compound & space group & system & functional & result \\
\hline
Na$_{2}$BiSbS$_{4}$ & P2/m & Mössbauer signal from 121Sb nuclei & r²SCAN & chemical isomer shift of antimony with respect to InSb -9.19 mm/s; Sb quadrupole coupling constant -0.60 mm/s; main component V$_{zz}$ of the EFG tensor at Sb 1.37 ×10²¹ V/m²; asymmetry parameter of the electric field gradient at Sb 0.19 \\
CsTlSb & P$\bar{1}$ & Mössbauer signal from 121Sb nuclei & r2SCAN+rVV10 & chemical isomer shift of antimony with respect to InSb -0.74 mm/s; Sb quadrupole coupling constant -12.74 mm/s; main component V$_{zz}$ of the EFG tensor at Sb 29.0 ×10²¹ V/m²; asymmetry parameter of the electric field gradient at Sb 0.64 \\
Ta$_{6}$Nb$_{5}$Sb & Immm & Mössbauer signal from 121Sb nuclei & r²SCAN & chemical isomer shift of antimony with respect to InSb 2.83 mm/s; Sb quadrupole coupling constant -0.54 mm/s; main component V$_{zz}$ of the EFG tensor at Sb 1.24 ×10²¹ V/m²; asymmetry parameter of the electric field gradient at Sb 0.26 \\
Y6SbSe5 & C2/m & 121Sb Mössbauer spectrum & r2SCAN+rVV10 & chemical isomer shift of antimony with respect to InSb 1.83 mm/s; Sb quadrupole coupling constant 0.21 mm/s \\
NdAuSb & P6$_{3}$/mmc & Mössbauer signal from 121Sb nuclei & r²SCAN & chemical isomer shift of antimony with respect to InSb 1.29 mm/s; Sb quadrupole coupling constant 4.79 mm/s; main component V$_{zz}$ of the EFG tensor at Sb -10.9 ×10²¹ V/m²; asymmetry parameter of the electric field gradient at Sb 0.00 \\
K$_{3}$SbSe$_{3}$S & R3c & Mössbauer signal from 121Sb nuclei & r2SCAN+rVV10 & chemical isomer shift of antimony with respect to InSb 1.93 mm/s; Sb quadrupole coupling constant 0.85 mm/s; main component V$_{zz}$ of the EFG tensor at Sb -1.93 ×10²¹ V/m²; asymmetry parameter of the electric field gradient at Sb 0.00 \\
Bi2MoSbO8 & Cmmm & 121Sb Mössbauer spectrum & r²SCAN & chemical isomer shift of antimony with respect to InSb 6.58 mm/s; Sb quadrupole coupling constant -3.39 mm/s; main component V$_{zz}$ of the EFG tensor at Sb 7.74 ×10²¹ V/m²; asymmetry parameter of the electric field gradient at Sb 0.76 \\
hexagonal antiperovskite Ba3SbN & P63/mmc & 121Sb Mössbauer spectrum & r2SCAN+rVV10 & chemical isomer shift of antimony with respect to InSb 1.21 mm/s; Sb quadrupole coupling constant -1.56 mm/s; main component V$_{zz}$ of the EFG tensor at Sb 3.55 ×10²¹ V/m²; asymmetry parameter of the electric field gradient at Sb 0.00 \\